Calculations on GaAl2BSb4 [Pm] with r²SCAN yield a formation energy of 0.0 eV per atom. With GGA-PBEsol, we obtain for monoclinic WP2 [C2/m, no. 12] a density of states within about 0.2 eV of the Fermi level of 0.273 states/eV per atom, a shear modulus (Hill average) of 124.9 GPa, a Young's modulus (Hill average) of 312.0 GPa, a Poisson's ratio (Hill average) of 0.249, a longitudinal speed of sound in a polycrystal of 6.298 km/s and a transverse speed of sound in a polycrystal of 3.641 km/s. With PET-OMat-S (machine-learned potential), we obtain for trigonal TaNb3C2Sb2 [P3m1, no. 156] a lowest optical phonon at the zone centre (negative if imaginary) of 68.79 cm⁻¹. With HISS, we obtain for Cs2SnHgBr6 [R-3] (+1.2% biaxial strain in the (0001) plane) a computed smallest direct gap of 2.078 eV. With HISS, we obtain for cubic CuAgZn2 [Fm-3m, no. 225] (remark: without LO-TO splitting) a highest zone-center phonon of 175 cm⁻¹. With SevenNet-l3i5 (machine-learned potential), we obtain for orthorhombic Rb2CuAuO4 [Amm2, no. 38] a bulk modulus of 32 GPa. Calculations on ScAlO3 [R-3] with HSE yield a computed band gap of 6.4 eV. Calculations on rhombohedral CsCu2BiCl6 [R-3, no. 148] (at 1.5 GPa) with GGA-PBEsol yield a mean electronic relative permittivity of 3.776, a long-wavelength refractive index (mean over directions) of 1.943 and a birefringence (extraordinary less ordinary index) of -0.342. With r²SCAN, we obtain for trigonal CdHgS2 [P3m1, no. 156] (1 + 1 superlattice) a highest zone-centre vibration of the computed cell of 289.6 cm⁻¹. Calculations on InGa3AsSb3 [Cm] (at 3 GPa) with HSE yield a volume of 22 Å³ per atom. Calculations on SrAgCuSi2 [F222] with HSE yield a volume of 19 Å³ per atom. With PET-MAD-S 1.6 (machine-learned potential), we obtain for tetragonal Ti4MoPd3 [P4/mmm, no. 123] a bulk modulus of 150 GPa.